{"formula": "GaVO4", "sg": "C2/m, no. 12", "xc": "r2SCAN", "ΔHf [eV/atom]": -2.31}
{"formula": "Sr2YW2N6", "sg": "I4/mmm, no. 139", "xc": "r2SCAN", "ΔHf [eV/atom]": -1.22}
{"formula": "Y2Be2O5", "sg": "P-1, no. 2", "xc": "PBE0", "ΔHf [eV/atom]": -3.25}
{"formula": "K6PdI4", "sg": "R-3c, no. 167", "xc": "r2SCAN+rVV10", "ΔHf [eV/atom]": -1.13}
{"formula": "ordered Ba0.125Ca0.875NbF6", "sg": "P1, no. 1", "xc": "r2SCAN", "ΔHf [eV/atom]": -3.62}
{"formula": "CsLiO", "sg": "P4/nmm", "xc": "rev-vdW-DF2", "ΔHf [eV/atom]": -1.54}
{"formula": "LaTa2O5N", "sg": "Pnma, no. 62", "xc": "r2SCAN", "ΔHf [eV/atom]": -3.03}
{"formula": "Ba3P2Te6", "sg": "R-3c, no. 167", "xc": "r2SCAN", "ΔHf [eV/atom]": -1.04}
{"formula": "ordered FeSb0.5As1.5", "sg": "P21, no. 4", "xc": "r2SCAN+rVV10", "ΔHf [eV/atom]": -0.08}
{"formula": "W4Si11N20", "sg": "P-3m1, no. 164", "xc": "r2SCAN", "ΔHf [eV/atom]": -1.11}
{"formula": "ordered In0.25Ga0.75Sb0.5As0.5", "sg": "P21, no. 4", "xc": "r2SCAN+rVV10", "ΔHf [eV/atom]": -0.28}
{"formula": "Nb15CrC16", "sg": "Im-3m, no. 229", "xc": "r2SCAN", "ΔHf [eV/atom]": -0.58}
{"formula": "Y18MnMo5O36", "sg": "P1, no. 1", "xc": "r2SCAN+U", "ΔHf [eV/atom]": -3.46}
{"formula": "Bi8Al2CrSi9O36", "sg": "Pm, no. 6", "xc": "r2SCAN", "ΔHf [eV/atom]": -2.34}
{"formula": "RbZr3Ir3Pt2AlAs3", "sg": "R3m, no. 160", "xc": "r2SCAN", "ΔHf [eV/atom]": -0.90}
{"formula": "Ba3TiNb32O56", "sg": "Pm", "xc": "r2SCAN", "ΔHf [eV/atom]": -2.73}
{"formula": "Sr2CuZn", "sg": "P63/mmc", "xc": "r2SCAN+rVV10", "ΔHf [eV/atom]": -0.13}
{"formula": "Na2TiTaAl4", "sg": "P4/mmm, no. 123", "xc": "r2SCAN", "ΔHf [eV/atom]": -0.06}
{"formula": "MgIr3B4", "sg": "Cmcm, no. 63", "xc": "r2SCAN", "ΔHf [eV/atom]": -0.33}
{"formula": "Ag2GeSeS2", "sg": "Cmc21", "xc": "r2SCAN+rVV10", "ΔHf [eV/atom]": -0.26}
{"formula": "Ba4Fe2Hf2O11", "sg": "P4/mmm", "xc": "r2SCAN", "ΔHf [eV/atom]": -2.99}
{"formula": "Ni2AsTe2", "sg": "P63/mmc", "xc": "r2SCAN", "ΔHf [eV/atom]": -0.25}
{"formula": "ordered W0.6Mo0.4O3", "sg": "P21/m, no. 11", "xc": "r2SCAN+U+rVV10", "ΔHf [eV/atom]": -2.01}
{"formula": "GaZr4Se4S4", "sg": "F-43m, no. 216", "xc": "r2SCAN", "ΔHf [eV/atom]": -1.51}